ordered NiSi0.25Ge0.75 (P2_1/m, No. 11) (biaxial ε_∥ = -0.8%, (010) plane) was studied in DFT (LDA), where its distance from Ni to its farthest first-shell neighbor equals 2.755 Å and its perpendicular strain ε_⊥ along the (010) normal equals 1.036 %.
In1 Sn1 (Cmme, No. 67) (external pressure of 0.5 GPa) was studied in DFT (PBE) (remark: without LO-TO splitting), where its highest Γ-point phonon frequency equals 87 cm^-1.
As measured, PbFCl (P4/nmm) has a refractive index of 2.1 (matlockite, at 589 nm). matlockite PbFCl was studied in DFT (r2SCAN), where its lowest optical phonon frequency at Γ (imaginary shown as negative) equals 42.78 cm^-1, its mean electronic dielectric constant ε_∞ equals 4.288, its n_∞ (orientational average) equals 2.071 and its extraordinary minus ordinary refractive index equals -0.127.
Hf3 N5 V2 (Immm, No. 71) was studied in DFT (r2SCAN), where its N(E) within ~0.2 eV of E_F equals 0.342 states/eV per atom, its spin polarisation of the electronic states near the Fermi level equals 43.74 % and its largest on-site spin moment equals 2.057 Bohr magnetons.